PBEsol+D3(BJ)+SOC run on Al5GaP4As2 (Cm), under biaxial strain of +2% in the (001) plane finished: calculated min. direct gap = 1.288 eV
B1WC run on Sr2Ba2Se3Te (I4/mmm), under 4 GPa pressure finished: calculated min. direct gap = 2.447 eV
LDA run on CaBa3Ge2O8 (P-3m1) finished: calculated min. direct gap = 4.199 eV
r2SCAN0 run on Ge3SeTe2 (Immm) finished: calculated min. direct gap = 0.792 eV